Formula  Space group  Method  Result
MgCd2Se2S  Cmc21  the study of doping limits (r2SCAN+rVV10, against HSE06's band edges)  n-type Fermi-level pinning position below the conduction band edge -0.55 eV; lowest Fermi level attainable by p-type doping, referenced to the VBM 0.00 eV; minimum of the electron and hole doping limits -0.55 eV
LuAl3C3  P6_3/mmc  the study of doping limits (r2SCAN, against HSE06's band edges)  n-type Fermi-level pinning position below the conduction band edge -1.04 eV; lowest Fermi level attainable by p-type doping, referenced to the VBM -0.20 eV
Mg3HgTe4  P-43m  the study of doping limits (r2SCAN+rVV10, against HSE06's band edges)  n-type Fermi-level pinning position below the conduction band edge 0.03 eV; lowest Fermi level attainable by p-type doping, referenced to the VBM 0.36 eV
LiZr2N3  Cmcm  the study of doping limits (r2SCAN, against HSE06's band edges)  n-type Fermi-level pinning position below the conduction band edge -0.97 eV
Ca2NF  R-3m  the study of doping limits (r2SCAN, against HSE06's band edges)  n-type Fermi-level pinning position below the conduction band edge 0.55 eV; lowest Fermi level attainable by p-type doping, referenced to the VBM 0.84 eV
chalcopyrite AgGaTe2  -  the study of doping limits (r2SCAN+rVV10, against HSE06's band edges)  n-type Fermi-level pinning position below the conduction band edge 0.53 eV; lowest Fermi level attainable by p-type doping, referenced to the VBM -0.29 eV
HgSO4  Pmn21  the study of doping limits (r2SCAN, against HSE06's band edges)  n-type Fermi-level pinning position below the conduction band edge 0.39 eV; lowest Fermi level attainable by p-type doping, referenced to the VBM 0.84 eV
monoclinic Li2SnO3  C2/c  the study of doping limits (r2SCAN, against HSE06's band edges)  n-type Fermi-level pinning position below the conduction band edge 0.81 eV
Ag2CdGeS4  Pc  the study of doping limits (r2SCAN, against HSE06's band edges)  n-type Fermi-level pinning position below the conduction band edge 0.39 eV
Ba4Ti3O10  Fmm2  the study of doping limits (r2SCAN, against HSE06's band edges)  n-type Fermi-level pinning position below the conduction band edge -0.71 eV; lowest Fermi level attainable by p-type doping, referenced to the VBM 1.13 eV; minimum of the electron and hole doping limits -0.71 eV
Ag2MgSiSe3S  Cm  the study of doping limits (r2SCAN, against HSE06's band edges)  n-type Fermi-level pinning position below the conduction band edge 0.879 eV; lowest Fermi level attainable by p-type doping, referenced to the VBM 0.13 eV
Ag2SeO4  Fddd  the study of doping limits (r2SCAN+rVV10, against HSE06's band edges)  n-type Fermi-level pinning position below the conduction band edge 0.00 eV